First-principles data

Q: What does a mean-field microkinetic model on r²SCAN+rVV10//rev-vdW-DF2 (worse than guessing on published processes) give for Ir-on-Ir(111) thermal ALD (pulse sequence: Ir(acac)3, O2, CH3OH) (doses: 10 Pa for 2 s then 100 Pa for 10 s then 100 Pa for 10 s, with 5 s purges, acac: acetylacetonate) (remark: this model missed its lab check; the model has no sink for the precursor's carbon, so any that stays limits growth; no growth of Ir; that may be false, as this functional puts deposition too far uphill)?
A: The net growth per cycle (GPC) of Ir at 200 °C is 0.00 atoms/nm² and the net growth per cycle (GPC) of Ir at 400 °C is 0.00 atoms/nm².

Q: What does a mean-field microkinetic model on rev-vdW-DF2 (worse than guessing on published processes) give for thermally activated ALD of IrSi using Ir(CH3COCHCOCH3)3/SiH2I2 cycles on IrSi(011) terminated by silicon (cell edges b < a < c) (doses: 10 Pa for 2 s then 100 Pa for 10 s, with 5 s purges, acac: acetylacetonate) (remark: this model missed its lab check; growth from the precursor alone may be false; the model has no sink for the precursor's carbon, so any that stays limits growth; some by-products' volatility is assumed; no growth of IrSi, with solid SiO2 favoured; that may be false, as this functional puts deposition too far uphill)?
A: The net growth per cycle (GPC) of Ir at 100 °C is 0.00 atoms/nm², the net growth per cycle (GPC) of Si at 100 °C is 0.00 atoms/nm², the net growth per cycle (GPC) of Ir at 200 °C is 0.024 atoms/nm² and the net growth per cycle (GPC) of Si at 200 °C is 0.040 atoms/nm².